Computed values

We ran DFT (PBEsol) on Li2TaNbO6 [R3] (+0.8% axial strain in the [1-100] direction) and found that its lattice constant a is 5.167 Å, its lattice constant c is 13.77 Å, its density is 6.033 g/cm³, its mean distance to the nearest neighbour is 1.932 Å, its shortest distance from Li to its first shell of neighbours is 2.036 Å and its longest distance from Li to its first shell of neighbours is 2.292 Å. We ran r2SCAN+D3(BJ) on ScGaO3 [Cm] and found that its mean electron mass is 0.48 electron masses. When ZnGa6SiN8 [Pm] (at 12 gigapascals) is calculated with DFT (PBEsol), the volume is 11 Å³ per atom. When ordered Sn0.75Ge0.25Se2 [P2/m] is calculated with MACE-MPA-0+D3(BJ) (machine-learned potential), the bulk modulus is 27 GPa. When SnPtS4 [P3m1] is calculated with PBE+D3(BJ), the volume is 21 Å³ per atom. We ran DFT (r2SCAN) on a sheet of V2O5 and found that its ionization potential is 9.2 eV. We ran DFT (PBE) on a freestanding sheet of molybdenum ditelluride (uniaxially strained in-plane by -2%, normal to a shortest lattice vector) and found that its energy relative to the unstrained cell is 4.094 meV/atom and its uniaxial stress, positive in tension is -1.823 N/m. We ran DFT (PBEsol) on ordered Ta3Sn0.5Ge0.5 [Pm-3] and found that its energy of formation is -0.1 eV per atom.